DFT results

At the optB88-vdW level, Sr substituting for La (next to 4 Al and 4 Mg) in MgLa3Al2 [P-3m1] (1 in 18) shows a density of states N(E) averaged over approximately EF ± 0.4 eV of 0.807 states/eV per atom.
At the HSE06 level, a neutral Mg vacancy in MgLaScIn [F-43m] (32-atom cell) shows a density of states N(E) averaged over approximately EF ± 0.4 eV of 0.598 states/eV per atom.
At the LDA level, the Sn_Ge defect in HfPdGe [P63mc, #186] (1 in 12) shows a density of states N(E) averaged over approximately EF ± 0.4 eV of 0.263 states/eV per atom.
At the r²SCAN+D3(BJ)-ATM level, the neutral Mg_Ti defect in MgTi3C [Pm-3m, #221] (40-atom cell) shows a density of states N(E) averaged over approximately EF ± 0.4 eV of 0.583 states/eV per atom.
According to HSEsol, the neutral In_Mg defect (next to 1 Ga, 7 In and 4 Mg) in Mg4In3Ga2 [C2/m, #12] (36-atom cell) has a density of states N(E) averaged over approximately EF ± 0.4 eV of 0.332 states/eV per atom.
At the HSE06 level, O substituting for N (4-fold site) in Ba5NbN4F2 [Amm2] (1 in 16) shows a density of states N(E) averaged over approximately EF ± 0.4 eV of 0.158 states/eV per atom.
According to HSE06, the neutral Va_Pt defect (site 2 of 7) in Pt7PdGe2Si6 [Pm, #6] (32-atom cell) has a density of states N(E) averaged over approximately EF ± 0.4 eV of 0.200 states/eV per atom.
At the r²SCAN level, the neutral Va_Zr defect in HfZrAsP [R3m, #160] (28-atom cell) shows a density of states N(E) averaged over approximately EF ± 0.4 eV of 0.307 states/eV per atom.
According to r²SCAN, Ca3IrSn3 [C2/m] has a density of states N(E) averaged over approximately EF ± 0.4 eV of 0.401 states/eV per atom.
At the r²SCAN+rVV10 level, the I_Te defect (site 3 of 4) in TaMo3S4Te4 [Pm, #6] (1 in 8) shows a density of states N(E) averaged over approximately EF ± 0.4 eV of 0.231 states/eV per atom.
According to PBEsol, the neutral Nb_Sn defect (next to 1 Hf, 4 Nb and 4 Zr) in HfZrNb2Sn2 [I4mm, #107] (30-atom cell) has a density of states N(E) averaged over approximately EF ± 0.4 eV of 0.644 states/eV per atom.
According to PBEsol, the neutral Va_Cu defect in CaCu2Zn9 [P6/mmm, #191] (36-atom cell) has a density of states N(E) averaged over approximately EF ± 0.4 eV of 0.275 states/eV per atom.
At the LDA level, the neutral Va_W defect in TaWSe3Te [Imm2, #44] (24-atom cell) shows a density of states N(E) averaged over approximately EF ± 0.4 eV of 0.520 states/eV per atom.
At the r²SCAN level, the neutral F_i defect in ZnNbF6 [R-3, #148] (32-atom cell) (remark: doubtful: the average over energy may be far from the value at the Fermi level itself, and can even change the other way) shows a density of states N(E) averaged over approximately EF ± 0.4 eV of 0.803 states/eV per atom.
According to r²SCAN+rVV10, Co substituting for Pt (site 2 of 4) in Zr2Pt9Sn [P4/mmm] (1 in 18) has a density of states N(E) averaged over approximately EF ± 0.4 eV of 0.259 states/eV per atom, a spin polarization P close to the Fermi level of -35.10 %, a M_tot per cell of 1.284 Bohr magnetons and a largest local spin magnetic moment μ_spin of 1.613 Bohr magnetons.
According to HSE06, a neutral In-on-Mn antisite in V6MnIn [Pm-3] (32-atom cell) has a density of states N(E) averaged over approximately EF ± 0.4 eV of 0.750 states/eV per atom.
According to r²SCAN, the Co_V defect in L10 VIr [P4/mmm, #123] (1 in 16) has a density of states N(E) averaged over approximately EF ± 0.4 eV of 0.931 states/eV per atom, a spin polarization P close to the Fermi level of 1.27 %, a M_tot per cell of 3.94 Bohr magnetons and a largest local spin magnetic moment μ_spin of 1.597 Bohr magnetons.
At the PBEsol level, Zn2Se3O [Pn-3m, #224] shows a density of states N(E) averaged over approximately EF ± 0.4 eV of 0.645 states/eV per atom.
According to HISS, the Cd_Ga defect (site 1 of 3) in Ca2Au3InGa4 [P-4m2, #115] (25% Cd) has a density of states N(E) averaged over approximately EF ± 0.4 eV of 0.347 states/eV per atom.
According to HSEsol, Sn substituting for Al (site 2 of 3) in La2Au3GaAl4 [P-4m2] (25% Sn) has a density of states N(E) averaged over approximately EF ± 0.4 eV of 0.279 states/eV per atom.
At the PBEsol level, Y2ZnAl [Fm-3m, #225] shows a density of states N(E) averaged over approximately EF ± 0.4 eV of 0.660 states/eV per atom.
According to BLYP, NaTi7Al4N4 [Aem2, #39] (far pair) has a density of states N(E) averaged over approximately EF ± 0.4 eV of 0.436 states/eV per atom.
At the r²SCAN level, Li substituting for Mo in TaMoN [P4/nmm] (6.25% Li) shows a density of states N(E) averaged over approximately EF ± 0.4 eV of 0.291 states/eV per atom.
According to r²SCAN+D3(BJ)-ATM, the Na_Al defect in Pt2CuAl [P4/mmm, #123] (1 in 8) has a density of states N(E) averaged over approximately EF ± 0.4 eV of 0.241 states/eV per atom.
According to LDA, the neutral Va_N defect (next to 3 Y and 3 Zr) in Y2Zr2N3 [P-1, #2] (35-atom cell) has a density of states N(E) averaged over approximately EF ± 0.4 eV of 0.469 states/eV per atom.
At the HSE06 level, Si substituting for Ge in Ti3Ge [I4/mmm] (1 in 9) shows a density of states N(E) averaged over approximately EF ± 0.4 eV of 0.673 states/eV per atom.
At the optB88-vdW level, the neutral Va_Fe defect in Fe2CrO5 [C2/c, #15] (48-atom cell) shows a density of states N(E) averaged over approximately EF ± 0.4 eV of 0.667 states/eV per atom, a spin polarization P close to the Fermi level of -0.51 %, a M_tot per cell of 2.437 Bohr magnetons and a largest local spin magnetic moment μ_spin of 2.147 Bohr magnetons.
According to PBEsol, the P_Te defect in Sc5Si2Te [Fmmm, #69] (1 in 4) has a density of states N(E) averaged over approximately EF ± 0.4 eV of 1.252 states/eV per atom.
At the r²SCAN level, the In_Pd defect (site 4 of 4) in Pd9CuBi2 [P4/mmm, #123] (1 in 18) shows a density of states N(E) averaged over approximately EF ± 0.4 eV of 0.393 states/eV per atom.
At the r²SCAN+rVV10 level, the neutral Ag_Co defect in CoAgCu3 [I4mm, #107] (25-atom cell) (remark: doubtful: the cells may be in different spin or electronic states, so their differences needn't come from the stated change) shows a density of states N(E) averaged over approximately EF ± 0.4 eV of 0.400 states/eV per atom and a spin polarization P close to the Fermi level of -34.72 %.
According to HSE06, a vanadium substitutional on Ti in Ti4CrGa3 [I4/mmm, #139] (1 in 16) has a density of states N(E) averaged over approximately EF ± 0.4 eV of 0.526 states/eV per atom.
At the PBEsol level, the Ga_Ti defect in α-titanium (3.12% Ga) shows a density of states N(E) averaged over approximately EF ± 0.4 eV of 1.245 states/eV per atom.